DFT results

compound & space group & theory & remark & result \\
\hline
Ta2WGe6 & C222 & HISS & - & atomic volume 15.4 Å³/atom \\
PbVO2H & P4/mmm & r²SCAN & not the ground state & calculated density 8.266 g/cm³; average nearest-neighbor distance 2.080 Å; unit cell dimension a 3.970 Å; cell parameter along the c axis 3.711 Å; ⟨d_NN⟩ (Pb site, 12-fold coordination) 2.747 Å \\